We ran rev-vdW-DF2 on atomic F on the Mo/Si-terminated tetragonal MoSi2(110) surface (F coverage 1.9 atoms/nm², lowest-energy site) (remark: this method missed its lab check on pure metals) and found that its adsorption energy (F taken from gaseous HF minus ½ H2, negative if exothermic) is -1.07 eV.
When atomic B on the Si-terminated ZrSi2(021) surface (axes c < a < b, 1.6 B atoms/nm², most stable site) is calculated with RPBE on rescaled rev-vdW-DF2 geometries (remark: the same calculation in rev-vdW-DF2 missed its lab check on pure metals), the adsorption energy (B taken from gaseous BH3 minus 3/2 H2, negative if exothermic) is -0.52 eV.
When the reaction As2(g) → As2* (adsorption of a growth species) on bare AlAs (001) slab with a c(4×4)β surface reconstruction (1.28 nm² supercell) is calculated with r2SCAN+rVV10 (remark: not checked against measurements; a bond of the slab itself opens; includes a rearrangement of the surface), the adsorption energy (negative if bound) is -1.13 eV.
We ran r2SCAN+rVV10 on BH3 adsorbed on bare cubic TaN(100), distorted (coverage 0.65 per nm², intact) (remark: this method missed its lab check; the thin slab distorts; the surface is metastable, as it has a lower form) and found that its adsorption energy (against half a free B2H6 molecule) is -1.74 eV.
We ran HSE06-D3(BJ) on r2SCAN+rVV10 geometries on one Ar atom on free-standing graphene with a trivacancy (remark: r2SCAN+rVV10 missed its lab check on the few such cases measured) and found that its adsorption energy (in its physisorption well, negative if bound) is -0.103 eV.
When the atomic C adsorbate on the Al-terminated Al3Ti (110) facet (C coverage 1.4 atoms/nm², lowest-energy site) is calculated with BEEF-vdW on rescaled rev-vdW-DF2 geometries (remark: the same calculation in rev-vdW-DF2 missed its lab check on pure metals), the adsorption energy (C taken from gaseous CH4 minus 2 H2, negative if exothermic) is 2.29 eV.
We ran HSE06-D3(BJ)//r2SCAN+rVV10 on the reaction Sb2(g) → Sb2* (adsorption of a growth species) on InAs(111)B-2×2 free of foreign adsorbates (1.92 nm² supercell) (remark: not checked against measurements; a bond of the slab itself opens) and found that its adsorption energy (negative if bound) is -1.97 eV.
We ran HSE06-D3(BJ)//r2SCAN+rVV10 on the reaction InCl(g) → InCl* (adsorption of a growth species) on clean InP(111)A-2×2 (1.80 nm² cell) (remark: not checked against measurements) and found that its adsorption energy (negative if bound) is -1.27 eV.
When the reaction AlCH3(g) → AlCH3* (adsorption of a growth species) on H-terminated InN(0001) (H on 3 of every 4 surface atoms, 1.30 nm² slab cell) is calculated with rev-vdW-DF2//r2SCAN+rVV10 (remark: not checked against measurements), the adsorption energy (negative if bound) is -2.77 eV.